{"compound": "La2Cu2Zn3", "space_group": "C2/m", "method": "r²SCAN", "mean Bader basin volume (La) [Å³]": 24.1, "mean Bader basin volume (Cu) [Å³]": 17.4, "mean Bader basin volume (Zn) [Å³]": 18.5}
{"compound": "F6InY", "space_group": "Fm-3m, cubic", "method": "r²SCAN", "mean Bader basin volume (Y) [Å³]": 12.5, "mean Bader basin volume (In) [Å³]": 11.1, "mean Bader basin volume (F) [Å³]": 17.7}
{"compound": "AsFS", "space_group": "P21/m, monoclinic", "method": "r2SCAN+rVV10", "mean Bader basin volume (As) [Å³]": 17.8, "mean Bader basin volume (S) [Å³]": 28.8, "mean Bader basin volume (F) [Å³]": 15.2}
{"compound": "Ge4LaRh4Y", "space_group": "P4/mmm, tetragonal", "method": "r²SCAN", "mean Bader basin volume (La) [Å³]": 21.1, "mean Bader basin volume (Y) [Å³]": 15.6, "mean Bader basin volume (Rh) [Å³]": 18.8, "mean Bader basin volume (Ge) [Å³]": 17.1}
{"compound": "Fe5GeRh6", "space_group": "P2/m, monoclinic", "method": "r²SCAN", "mean Bader basin volume (Fe) [Å³]": 10.3, "mean Bader basin volume (Rh) [Å³]": 16.2, "mean Bader basin volume (Ge) [Å³]": 12.2}
{"compound": "Sc5GaS4", "space_group": "I4/m", "method": "r²SCAN", "mean Bader basin volume (Sc) [Å³]": 11.0, "mean Bader basin volume (Ga) [Å³]": 28.0, "mean Bader basin volume (S) [Å³]": 25.2}
{"compound": "Cl2CuI2Rb2", "space_group": "Cmce, orthorhombic", "method": "r2SCAN+U+rVV10", "mean Bader basin volume (Rb) [Å³]": 27.5, "mean Bader basin volume (Cu) [Å³]": 12.5, "mean Bader basin volume (I) [Å³]": 53.2, "mean Bader basin volume (Cl) [Å³]": 27.7}
{"compound": "CrHP2O7·7H2O", "space_group": "P-1", "method": "r2SCAN+U+rVV10", "mean Bader basin volume (Cr) [Å³]": 7.6, "mean Bader basin volume (H) [Å³]": 1.6, "mean Bader basin volume (P) [Å³]": 2.8, "mean Bader basin volume (O) [Å³]": 16.8}
{"compound": "Al3TaV4", "space_group": "Pmmm, orthorhombic", "method": "r²SCAN", "mean Bader basin volume (Ta) [Å³]": 20.9, "mean Bader basin volume (V) [Å³]": 13.4, "mean Bader basin volume (Al) [Å³]": 15.0}
{"compound": "Ba2Ir3RhSb4", "space_group": "P-4m2, tetragonal", "method": "r²SCAN", "mean Bader basin volume (Ba) [Å³]": 24.2, "mean Bader basin volume (Rh) [Å³]": 21.2, "mean Bader basin volume (Ir) [Å³]": 24.7, "mean Bader basin volume (Sb) [Å³]": 21.9}
{"compound": "Fe4O9P2", "space_group": "P21/c, monoclinic", "method": "r2SCAN+U", "mean Bader basin volume (Fe) [Å³]": 10.4, "mean Bader basin volume (P) [Å³]": 2.8, "mean Bader basin volume (O) [Å³]": 13.5}
{"compound": "Ba2SiSe4", "space_group": "P21/m", "method": "r2SCAN+rVV10", "mean Bader basin volume (Ba) [Å³]": 27.6, "mean Bader basin volume (Si) [Å³]": 7.9, "mean Bader basin volume (Se) [Å³]": 36.7}
{"compound": "CaSnGe", "space_group": "P3m1", "method": "r²SCAN", "mean Bader basin volume (Ca) [Å³]": 15.5, "mean Bader basin volume (Sn) [Å³]": 34.2, "mean Bader basin volume (Ge) [Å³]": 30.6}
{"compound": "Ir2ZnIn4", "space_group": "R-3m", "method": "r²SCAN", "mean Bader basin volume (Ir) [Å³]": 25.2, "mean Bader basin volume (Zn) [Å³]": 18.7, "mean Bader basin volume (In) [Å³]": 20.7}
{"compound": "IrSi3Sm", "space_group": "I4mm, tetragonal", "method": "r²SCAN", "mean Bader basin volume (Sm) [Å³]": 17.6, "mean Bader basin volume (Ir) [Å³]": 25.7, "mean Bader basin volume (Si) [Å³]": 14.6}
{"compound": "BiCY3", "space_group": "Cmmm, orthorhombic", "method": "r²SCAN", "mean Bader basin volume (Y) [Å³]": 18.6, "mean Bader basin volume (C) [Å³]": 19.7, "mean Bader basin volume (Bi) [Å³]": 46.1}